DFT results

compound  case  method  remark  mean ICOHP of the intact back bonds to Ir before the modification (surface Ir bonded to 1 Br of the added atoms) [eV]  mean ICOHP of the intact back bonds to Ir after the modification (surface Ir bonded to 1 Br of the added atoms) [eV]
Ir(111) + 3.9 Br/nm² (adsorbed on the bare surface)  0.76 nm^2 surface supercell  r²SCAN+rVV10  from a provisional projection  -1.53  -1.47